Compound & Symmetry & System & Functional & E$_f$ [eV] \\
\hline
chalcopyrite CuAlS2 & I-42d & neutral Cu vacancy, Cu-rich & r2SCAN & 0.74 \\
double perovskite Ca$_2$CoTeO$_6$ & - & neutral O-site vacancy, at the O-rich extreme & r2SCAN+U & 3.73 \\
orthorhombic Al1 Cd1 Sb1 Te1 & Pmm2, No. 25 & neutral Te-site vacancy, at the Te-rich extreme & r2SCAN+rVV10 & 3.19 \\
monoclinic Al5 As3 Se3 & Cm, No. 8 & neutral Al-site vacancy, at the Al-rich extreme & r2SCAN & 3.40 \\
cubic perovskite SrRuO$_3$ & - & neutral O-site vacancy, at the O-rich extreme & r2SCAN & 3.17 \\
sulvanite Cu$_3$VS$_4$ & P-43m, No. 215 & neutral Cu-site vacancy, at the Cu-rich extreme & r2SCAN & 1.29 \\
PrRh2Zn4 & P42/mnm & neutral Zn vacancy, Zn-rich & r2SCAN & 1.17 \\
ZnV2O6 & C2/c & neutral V vacancy, V-rich & r2SCAN+U & 10.58 \\
CaZrAu2Ga2 & P-6m2 & neutral Zr vacancy, Zr-rich & r2SCAN & 2.32 \\
K2ZnGeTe4 & I-42m & neutral Te vacancy, Te-rich & r2SCAN+rVV10 & 1.49 \\
trigonal In2 N2 Ti3 Zr1 & P3m1, No. 156 & neutral Zr-site vacancy, at the Zr-rich extreme & r2SCAN & 2.63 \\
monoclinic Cd1 Se3 Zn2 & Cc, No. 9 & neutral Zn-site vacancy, at the Zn-rich extreme & r2SCAN+rVV10 & 3.68 \\
BiAlTe & Pnma & neutral Te vacancy, Te-rich & r2SCAN+rVV10 & 3.13 \\
Hg$_2$Nb$_2$O$_7$ pyrochlore & - & neutral Nb-site vacancy, at the Nb-rich extreme & r2SCAN & 13.22 \\
monoclinic B2 Cu1 O6 Pb2 & P2$_1$/c, No. 14 & neutral O-site vacancy, at the O-rich extreme & r2SCAN & 3.46 \\
Th2S3-type Ti$_2$O$_3$ & - & neutral Ti-site vacancy, at the Ti-rich extreme & r2SCAN+rVV10 & 3.93 \\